Computed values

Within r2SCAN+rVV10, Br8 Ge4 Hg1 (C2/m, #12) is found to have a nearest neighbours (Ge–Br) of 2.58 Å and a nearest neighbours (Hg–Br) of 3.73 Å.

Within r2SCAN+rVV10, H1 Sr1 Te1 (R3m, #160) is found to have a nearest neighbours (H–H) of 0.77 Å, a nearest neighbours (Sr–H) of 2.69 Å, a nearest neighbours (H–Te) of 3.15 Å and a nearest neighbours (Sr–Te) of 3.32 Å.

IrAl3 (Cmcm) was studied in r²SCAN, where its nearest neighbours (Ir–Al) equals 2.57 Å.

Within r²SCAN, Ca3Cu3Ga8 (C2/m) is found to have a nearest neighbours (Cu–Ga) of 2.46 Å, a nearest neighbours (Ga–Ga) of 2.62 Å and a nearest neighbours (Ca–Ga) of 2.99 Å.

Ag1 Br6 Ta1 (C2/m, #12) was studied in r2SCAN+rVV10, where its nearest neighbours (Ta–Br) equals 2.50 Å and its nearest neighbours (Ag–Br) equals 2.80 Å.

Within r²SCAN, Mo8 Ru1 (I4/mmm, #139) is found to have a nearest neighbours (Mo–Mo) of 2.68 Å and a nearest neighbours (Mo–Ru) of 2.73 Å.

Within r²SCAN, Sr2IrGa7 (P-4m2) is found to have a nearest neighbours (Ga–Ga) of 2.55 Å, a nearest neighbours (Ir–Ga) of 2.55 Å and a nearest neighbours (Sr–Ga) of 3.29 Å.

Within r2SCAN+rVV10, H1 I1 Pa1 Te1 (R3m, #160) is found to have a nearest neighbours (Pa–H) of 2.34 Å, a nearest neighbours (Pa–Te) of 3.06 Å and a nearest neighbours (H–I) of 3.14 Å.

Within r²SCAN, O6 Pt2 Y1 (P-31m, #162) is found to have a nearest neighbours (Pt–O) of 1.99 Å and a nearest neighbours (Y–O) of 2.28 Å.

Within r²SCAN, Al1 Fe1 V2 (I4/mmm, #139) is found to have a nearest neighbours (Fe–Al) of 2.53 Å, a nearest neighbours (V–Fe) of 2.54 Å and a nearest neighbours (V–V) of 2.62 Å.

Within r2SCAN+U, spinel Ni2CoO4 (Fd-3m, #227) is found to have a nearest neighbours (Co–O) of 1.89 Å and a nearest neighbours (Ni–O) of 1.98 Å.

Ca1 Mn4 O8 (P-1, #2) was studied in r2SCAN+U, where its nearest neighbours (Mn–O) equals 1.88 Å and its nearest neighbours (Ca–O) equals 2.35 Å.

Nb5 P3 (Pnma, #62) was studied in r²SCAN, where its nearest neighbours (Nb–P) equals 2.44 Å.

Within r²SCAN, Al1 Pt3 V12 (Pmmm, #47) is found to have a nearest neighbours (V–V) of 2.32 Å, a nearest neighbours (V–Pt) of 2.65 Å and a nearest neighbours (V–Al) of 2.66 Å.

As1 Gd2 O2 Sb1 Zn2 (P4mm, #99) was studied in r²SCAN, where its nearest neighbours (Gd–O) equals 2.29 Å, its nearest neighbours (Zn–As) equals 2.56 Å and its nearest neighbours (Zn–Sb) equals 2.69 Å.

K3 Np1 S6 Y2 (C2/m, #12) was studied in r2SCAN+rVV10, where its nearest neighbours (Y–S) equals 2.76 Å, its nearest neighbours (Np–S) equals 2.82 Å and its nearest neighbours (K–S) equals 3.14 Å.

Within r²SCAN, F4 Na2 Sr1 (I4_1/amd, #141) is found to have a nearest neighbours (Na–F) of 2.27 Å and a nearest neighbours (Sr–F) of 2.41 Å.

Within r²SCAN, Ti2CAs (P63/mmc) is found to have a nearest neighbours (Ti–C) of 2.17 Å and a nearest neighbours (Ti–As) of 2.61 Å.

Ag1 As1 Ru1 (P4/nmm, #129) was studied in r²SCAN, where its nearest neighbours (Ru–As) equals 2.44 Å and its nearest neighbours (Ag–As) equals 2.58 Å.

Within r2SCAN+rVV10, Ba1 Cu1 Sb1 Te3 (P2_1/m, #11) is found to have a nearest neighbours (Cu–Te) of 2.60 Å, a nearest neighbours (Sb–Te) of 3.04 Å and a nearest neighbours (Ba–Te) of 3.43 Å.

Within r²SCAN, O12 Te3 Ti1 Tl2 (C2, #5) is found to have a nearest neighbours (Te–O) of 1.87 Å, a nearest neighbours (Ti–O) of 1.94 Å and a nearest neighbours (Tl–O) of 3.01 Å.

Al1 Rb3 Se3 (C2/m, #12) was studied in r2SCAN+rVV10, where its nearest neighbours (Al–Se) equals 2.36 Å and its nearest neighbours (Rb–Se) equals 3.29 Å.

As1 Bi1 Sb2 Y4 (P2/m, #10) was studied in r2SCAN+rVV10, where its nearest neighbours (Y–As) equals 2.98 Å, its nearest neighbours (Y–Sb) equals 3.04 Å and its nearest neighbours (Y–Bi) equals 3.08 Å.

Pt1 Te1 (R-3m, #166) was studied in r2SCAN+rVV10, where its nearest neighbours (Pt–Te) equals 2.60 Å.